Li$_2$N$_2$SO$_5$ (space group C2)
functional: DFT-LDA
formation energy: -1.07 eV/atom